* amorphous-phase ZrO2, based on 5 structures with 108 atoms each: r2SCAN on r2SCAN+rVV10 geometries (remark: a learned potential made the glass) computed median zone-center bandgap with tail states included 4.06 eV